Computed values

MACE-MPA-0+D3(BJ) (machine-learned potential) predicts that indium gallium sulfide (InGaS$_2$) in P$\bar{6}$m2 (remark: without LO-TO splitting) has a highest zone-center phonon frequency of 329 cm⁻¹. MACE-MPA-0 (machine-learned potential) predicts that CsCNO in Pnma (remark: without LO-TO splitting) has a highest zone-center phonon frequency of 2156 cm⁻¹. PW91 predicts that HfCrFe$_2$ intermetallic in P4/mmm (remark: without LO-TO splitting) has a highest zone-center phonon frequency of 294 cm⁻¹. DFT-PBE predicts that Ca2SbPO6 in Fm-3m (remark: without LO-TO splitting) has a highest zone-center phonon frequency of 766 cm⁻¹.